IrH(PF3)4 on the Si-terminated IrSi(011) surface (axes b < a < c) with a precoverage of 5.1 Cl per nm², in-plane cell area 1.57 nm² by optB88-vdW//rev-vdW-DF2 (remark: a rough estimate, and no saddle; the path's top lies elsewhere) -> energy cost of forcing the molecule through the layer, with respect to the gas 0.52 eV